Calculated properties

We ran DFT-HSE06 on Ir on Ga's site in wurtzite GaN in P63mc (charge 0, spin 1, about Cs symmetry, nucleus: Ga with 4 N at 1.94 to 1.96 Å, 3.22 Å from the atom with the most spin, mean of 2 alike) and found that its quadrupole coupling eQVzz/h of ⁶⁹Ga is 5.11 MHz, its field-gradient asymmetry η is 0.68, its net spin on the atom (in its Voronoi cell) is 0.008 electrons, its net s spin on the atom (in its PAW sphere) is 0.003 electrons, its net p spin on the atom (in its PAW sphere) is 0.005 electrons and its net d spin on the atom (in its PAW sphere) is 0.001 electrons.